Crystal, Symmetry, Case, Method, Remark, Result
H-terminated Ge(001)-(2×1), -, "reaction SnCl4(g) + H* → SnCl3* + HCl(g) (exchange with a surface group; the two bonds swap partners) at a surface Sn atom next to Ge, surface cell area 2.56 nm²", rev-vdW-DF2//r2SCAN+rVV10, not checked against measurements, "adsorption energy before reaction (negative if bound) -0.37 eV; reaction energy (from the separated reactants to the separated products) -0.76 eV; reaction energy (from the separated reactants to the adsorbed products, before desorption) -0.90 eV; desorption energy of the gaseous product 0.14 eV"
c-BN, -, "Be_B–O_N complex, charge 0, atom: N with 3 B at 1.52 to 1.54 Å and 1 Be at 1.63 Å, 1.6 Å from the defect", r2SCAN ΔSCF, such values missed their lab check, core-level N 1s binding-energy shift (relative to the perfect crystal) -0.92 eV; initial-state part of the N 1s shift (relative to the perfect crystal) -1.07 eV; final-state (screening) part of the N 1s shift (relative to the perfect crystal) 0.15 eV
β-Ga₂O₃, C2/m, "Li_Ga–Ti_Ga complex, most favourable atomic arrangement for each defect charge", DD-r2SCAN, not checked against measurements, "relaxation volume (charge -1, Fermi level at the valence band top) 3.8 Å³; relaxation volume (charge -1, Fermi level at the conduction band bottom) -3.4 Å³; slope of the formation energy with tensile biaxial strain in the (001) plane (charge -1, Fermi level at the valence band top) -69 meV/%; slope of the formation energy with tensile strain under uniaxial stress along [100] (charge -1, Fermi level at the valence band top) -17 meV/%"
"dried amorphous SiO2, with strained, exposed Si and 1.4 free OH per nm²", -, "N atom (in C8H24N4Ta; bonded to 2 C and Ta; accepting an H bond from O; one of 4 alike) of reacted Ta(NMe2)5 (split into C8H24N4Ta (on O) and C2H6N (on Si)), coverage 0.69 per nm²", HSE06 ΔSCF on r2SCAN+rVV10 geometries, "not checked against measurements; one small patch, and a learned potential made the glass; the surface is metastable, as it has a lower form; other products may be lower", "core-level N 1s binding-energy shift (relative to N bonded to 2 C and Ta in gaseous Ta(NMe2)5, a mean over 5 such atoms) 0.60 eV"
H solute at a Σ7 (111) twist boundary in fcc Cu, -, areal solute density 1/1.16 nm⁻², RPBE, only its sign in r2SCAN was checked against measurements, Rice-Wang change in the work of separation per solute atom (negative if embrittling) (solute at its most stable site on either fracture surface) -0.53 eV
monoclinic HfO₂(-111) hydroxylated to 2.3 bridged and 2.3 terminal OH groups/nm², -, "Si atom (bonded to 2 H and N, and to 2 O of the surface) of intact adsorbed SiH3(NMe2), adsorbed at an areal density of 0.76/nm²", r2SCAN on r2SCAN+rVV10 geometries, -, "Bader charge of Si (ground state) 2.93 e; Bader charge of Si (with the core hole, counting its charge) 2.40 e; adsorbate's gain of Bader electrons with the core hole (which overstates the charge transfer) 0.66"
normal As–As bond in the vicinity of the GaAs(001)/Al₂O₃ interface (GaAs with As termination), -, "1.5 Å into the GaAs from interface 2, the lower As-terminated (001) face of GaAs against Al2O3, total charge +1, reaction: among the atoms of As-H-As, a step that breaks As-H, As-As and O-Al and forms As-As, As-Al and O-H", r2SCAN + transition-state theory with a kT/h prefactor, "one path at one site in one model; a more direct path may be much lower; an end point may not be fully relaxed; more than one step, with one saddle converged; not checked against measurements", log10 of the zero-point-corrected forward rate per second (at 125 °C) -16.7; log10 of the zero-point-corrected forward rate per second (at 400 °C) -4.4
CH₃CHCHN(CH₃)CH₃ on the θ-CuAl₂(101) surface terminated by Al and Cu, -, -, rev-vdW-DF2, this method missed its lab check on binding energies, harmonic free energy of adsorption at 10 Pa (200 °C) 0.42 eV; harmonic free energy of adsorption at 10 Pa (300 °C) 0.69 eV; harmonic free energy of adsorption at 10 Pa (400 °C) 0.95 eV